DFT results

At the transition-state theory on PBEsol with r2SCAN+rVV10's prefactor level, a single Mo adatom at an Ta-substituted close-packed step of Mo(110), with every second edge atom replaced by Ta (remark: the same calculation in r2SCAN+rVV10 missed its lab check on barriers; the added element's arrangement is assumed) shows a rate constant k(25 °C) per path for descent of the step by hopping of 6.5e-25 s⁻¹, a rate constant k(100 °C) per path for descent of the step by hopping of 1.6e-17 s⁻¹, a rate constant k(250 °C) per path for descent of the step by hopping of 4.3e-09 s⁻¹ and a rate constant k(400 °C) per path for descent of the step by hopping of 0.00020 s⁻¹.
According to transition-state theory on r2SCAN+rVV10, a single Al adatom at an A step (with a square microfacet) of Cu(111) (remark: this method missed its lab check on barriers) has a rate constant k(25 °C) per path for descent of the step by hopping of 41000 s⁻¹, a rate constant k(100 °C) per path for descent of the step by hopping of 1.6e+06 s⁻¹, a rate constant k(250 °C) per path for descent of the step by hopping of 1.1e+08 s⁻¹ and a rate constant k(400 °C) per path for descent of the step by hopping of 1.1e+09 s⁻¹.
At the transition-state theory on PBEsol with r2SCAN+rVV10's prefactor level, a single Ir adatom at a B step (with a triangular microfacet), with Cu in every second site of its edge, of Ir(111) (remark: the same calculation in r2SCAN+rVV10 missed its lab check on barriers; the adatom is metastable, as it's lower once it enters or rearranges the surface; the added element's arrangement is assumed) shows a rate constant k(25 °C) per path for descent of the step by hopping of 2.2e-11 s⁻¹, a rate constant k(100 °C) per path for descent of the step by hopping of 9.4e-07 s⁻¹, a rate constant k(250 °C) per path for descent of the step by hopping of 0.18 s⁻¹ and a rate constant k(400 °C) per path for descent of the step by hopping of 150 s⁻¹.
According to transition-state theory on RPBE with PBEsol's prefactor, the Ru monomer at an A step (square microfacet) on Ru(0001), with In at every third edge site (remark: the same calculation in r2SCAN+rVV10 missed its lab check on barriers; the adatom is metastable, as it's lower once it enters or rearranges the surface; the added element's arrangement is assumed) has a rate constant k(25 °C) per path for descent of the step by hopping of 0.021 s⁻¹, a rate constant k(100 °C) per path for descent of the step by hopping of 16 s⁻¹, a rate constant k(250 °C) per path for descent of the step by hopping of 31000 s⁻¹ and a rate constant k(400 °C) per path for descent of the step by hopping of 2e+06 s⁻¹.
According to transition-state theory on RPBE with r2SCAN+rVV10's prefactor, Cu adatom at a close-packed Ag(100) step (remark: the same calculation in r2SCAN+rVV10 missed its lab check on barriers) has a rate constant k(25 °C) per path for descent of the step by hopping of 260 s⁻¹, a rate constant k(100 °C) per path for descent of the step by hopping of 29000 s⁻¹, a rate constant k(250 °C) per path for descent of the step by hopping of 6.1e+06 s⁻¹ and a rate constant k(400 °C) per path for descent of the step by hopping of 1.2e+08 s⁻¹.
According to transition-state theory on RPBE with PBEsol's prefactor, an isolated Co adatom at the B-type step (triangular microfacet) on Rh(111) (remark: the same calculation in r2SCAN+rVV10 missed its lab check on barriers) has a rate constant k(25 °C) per path for descent of the step by hopping of 14000 s⁻¹, a rate constant k(100 °C) per path for descent of the step by hopping of 620000 s⁻¹, a rate constant k(250 °C) per path for descent of the step by hopping of 4.9e+07 s⁻¹ and a rate constant k(400 °C) per path for descent of the step by hopping of 5.5e+08 s⁻¹.
At the transition-state theory on PBEsol level, a single Cu adatom at a square-microfacet (A-type) step on the Pt(111) surface (remark: the same calculation in r2SCAN+rVV10 missed its lab check on barriers) shows a rate constant k(25 °C) per path for descent of the step by hopping of 1.4e+07 s⁻¹, a rate constant k(100 °C) per path for descent of the step by hopping of 1.6e+08 s⁻¹, a rate constant k(250 °C) per path for descent of the step by hopping of 2.6e+09 s⁻¹ and a rate constant k(400 °C) per path for descent of the step by hopping of 1.2e+10 s⁻¹.
At the transition-state theory on r2SCAN+rVV10 level, a single Al adatom at a B-type step on Al(111) (remark: this method missed its lab check on barriers) shows a rate constant k(25 °C) per path for descent of the step by hopping of 3.4e+09 s⁻¹, a rate constant k(100 °C) per path for descent of the step by hopping of 1.2e+10 s⁻¹ and a rate constant k(250 °C) per path for descent of the step by hopping of 5.4e+10 s⁻¹.